DFT results

When AlCHfSc₂ (space group P4/mmm, no. 123) is calculated with PET-OMat-S (machine-learned potential), the ω_max(Γ) of the simulation cell is 589.0 1/cm. We ran hybrid DFT (HSE06) on Cs6Te2SeS (space group P3) (remark: without LO-TO splitting) and found that its top zone-centre optical mode is 380 1/cm. When Zr2VGa3 (space group R-3m) is calculated with PET-OMat-S (machine-learned potential) (remark: without LO-TO splitting), the top zone-centre optical mode is 345 1/cm. We ran DFT (r2SCAN) on Ba2CaSnSe4 (space group P2/m) (remark: doubtful) and found that its harmonic mean of the directional hole effective masses is 0.580 mₑ.